Computed values

formula & symmetry & system & functional & avg. 1NN radial relaxation around the defect (+ outward, − inward) [Å] & largest displacement of a host atom [Å] \\
\hline
Li3Ag & Fm-3m & neutral Ag vacancy, 32-atom cell & GGA-PBEsol & -0.052 & 0.189 \\